First-principles data

| formula | symmetry | system | theory | remark | result |
|---|---|---|---|---|---|
| PbGeBr2I2 | P2/m | nanosheet, 2 layers | rVV10 | - | cleavage energy 0.3 J m-2 |
| Ni2CoB3 | Amm2 | Vac_B^0 (site 1 of 4), 36-atom cell | GGA-PBE | - | largest atomic shift in the host crystal 0.097 angstrom |
| In3NPAs | P3m1 | - | PET-MAD-S 1.6 (machine-learned potential) | without LO-TO splitting | highest Γ-point phonon frequency 508 cm^-1 |
| AgLaSb2 | P4/nmm | Vac_Sb^0 (4-fold site), 32-atom cell | vdW-DF2 | doubtful | N(E) within ~0.4 eV of EF 0.250 states/eV per atom |